We ran HSE06 hybrid DFT on a freestanding sheet of InSbTeSe2 (remark: doubtful: it includes the strain energy of another functional's geometry) and found that its mixing energy relative to isostructural InSbSe3 and InSbTe3 sheets is 4.719 meV per atom.